compound	symmetry	functional	V/N [Å3/atom]
RhAuCs2F6	Fm-3m	HSE06	18.1